Simulation summary

With DFT-HSE06, we obtain for the vacancy-P pair (Vac<sub>C</sub>–P<sub>Si</sub>) in 4H-carborundum (4H polytype, charge 0, spin 1/2, on the quasi-cubic site of C and the quasi-cubic site of Si, about Cs symmetry, nucleus: Si with 4 C at 1.88 to 1.89 Å, 3.06 Å from the atom with the most spin, mean of 2 alike) a site spin magnetisation (Voronoi-cell integration) of 0.018 electrons, a local s-channel spin population (PAW-sphere projection) of 0.004 electrons, an atomic p spin population ρ<sub>p</sub> (PAW sphere) of 0.005 electrons and a d-projected spin magnetization within the atom's PAW sphere of 0.003 electrons.